{"compound": "PtInSi4P3", "space_group": "P1", "system": "(010) surface", "method": "PBEsol", "surface energy [J/m2]": 0.86}
{"compound": "MgInO(PO4)", "space_group": "Pnma, orthorhombic", "system": "interstitial H", "method": "the study of a defect in DD-RSH-CAM (with r2SCAN+rVV10's lattice and size correction)", "interstitial hydrogen's donor level below the conduction-band bottom, by DD-RSH-CAM [eV]": 1.10, "defect's acceptor level by DD-RSH-CAM, above the valence-band top [eV]": 6.50, "defect's deepest level by DD-RSH-CAM, from the nearer band edge [eV]": 1.10, "formation energy of interstitial H⁺ at the valence-band top, from H2 gas, by DD-RSH-CAM [eV]": -4.14}
{"compound": "Sn2SiSe4", "space_group": "Pnma, orthorhombic", "method": "r2SCAN", "volume [Å³/atom]": 30.0}
{"compound": "KAg3GaTa3O12", "space_group": "R-3m", "method": "r2SCAN", "formation energy [eV/atom]": -1.96}
{"compound": "Sc2Ti3Si4", "space_group": "P41212", "method": "r2SCAN", "density [g/cm³]": 3.89, "energy above competing phases [meV/atom]": -33, "cohesive energy [eV/atom]": 5.40, "states at Fermi level [per eV per atom]": 0.67}
{"compound": "NbCuSi", "space_group": "P4/nmm, tetragonal", "system": "interstitial O", "method": "r2SCAN", "binding energy of one added O atom [eV]": 0.37, "volume that one added O atom takes up [Å³]": 9.4, "change of the cell's net moment with one O atom added [μB]": 0.00}
{"compound": "K2AuTaO4", "space_group": "P4/mmm", "method": "the study of doping limits (r2SCAN, against HSE06's band edges)", "p-type doping limit above the valence-band top [eV]": 0.28, "n-type doping limit below the conduction-band bottom [eV]": 1.16}
{"compound": "InGaS2", "space_group": "R3m, rhombohedral", "method": "the study of doping limits (r2SCAN+rVV10, against HSE06's band edges)", "p-type doping limit above the valence-band top [eV]": -0.01, "n-type doping limit below the conduction-band bottom [eV]": -0.27, "higher doping limit [eV]": -0.01}
{"compound": "KPt5", "space_group": "P6/mmm, hexagonal", "method": "r2SCAN", "formation energy [eV/atom]": -0.13}
{"compound": "BaCa2N2(01-11) slab", "space_group": "P-3m1, trigonal", "method": "r2SCAN", "surface energy [J/m2]": 0.55}
{"compound": "Ni5IrTe4", "space_group": "Pm, monoclinic", "method": "r2SCAN", "net magnetic moment [μB/atom]": 0.00}
{"compound": "NaCu3Sn2O6", "space_group": "C2/m, monoclinic", "method": "HSE06", "net magnetic moment [μB/atom]": 0.00}
{"compound": "Sm2Zr2O5SeS", "space_group": "I4mm, tetragonal", "method": "r2SCAN", "volume [Å³/atom]": 17.5}
{"compound": "Ta6B4C5", "space_group": "C2/m", "system": "rich: C", "method": "r2SCAN", "surface energy of the lowest termination of the easiest face at the C-rich limit [J/m²]": 1.57, "work function of the lowest termination of the easiest face at the C-rich limit [eV]": 6.14}
{"compound": "Cu3Pb", "space_group": "P4/nmm, tetragonal", "method": "r2SCAN", "bulk modulus [GPa]": 68}
{"compound": "LaSc3TaCN4(100) slab", "space_group": "C2/m, monoclinic", "method": "r2SCAN", "surface energy [J/m2]": 0.44}